Simulation summary

formula & space group & case & functional & remark & isotropic hyperfine coupling constant a_iso for ¹¹⁵In [MHz] & ¹¹⁵In anisotropic HF coupling A_aniso (A∥ = A_iso + 2A_aniso) [MHz] \\
\hline
bixbyite In2O3 & Ia-3 & Ge on In's site next to N on O's site, charge +1, spin 1/2, on the In site with 6 O at a mean 2.18 Å, about C1 symmetry, nucleus: In with 5 O at 2.14 to 2.22 Å and 1 N at 2.21 Å, 2.21 Å from the atom with the most spin & PBEsol on HSE06 geometries & this charge is never the stable one; the isotropic part lacks core polarization & -161 & -0.65 \\
InGaZnO4 & P2/m & Mg on Zn's site next to Zn on Ga's site, Ga and Zn ordered in rows, charge 0, spin 1/2, about C1 symmetry, nucleus: In with 6 O at 2.16 to 2.21 Å, 4.61 Å from the atom with the most spin & r2SCAN on HSE06 geometries & the isotropic part lacks core polarization & -12.6 & 0.43 \\
ZB InP & - & Va_P center, charge 0, spin 1/2, about D2d symmetry, nucleus: In with 3 P at 2.57 to 2.65 Å, with the most spin, mean of 4 alike & PBEsol on HSE06 geometries & this charge is never the stable one; a mean over unlike nuclei or directions; the isotropic part lacks core polarization & 874 & 28.9 \\